{"compound": "O vacancy with 2 neighboring O replaced by 2 N, near the a-Al2O3/a-InGaZnO4 interface", "system": "distance from interface 1 into the amorphous Al2O3: 2.0 Å", "method": "r²SCAN", "remark": "one site in one model; shallow levels aren't counted; includes a wider rearrangement of the stack", "stable charge with the Fermi level at the VBM of amorphous InGaZnO4 [e]": 3, "stable charge with the Fermi level at the CBM of amorphous InGaZnO4 [e]": 1}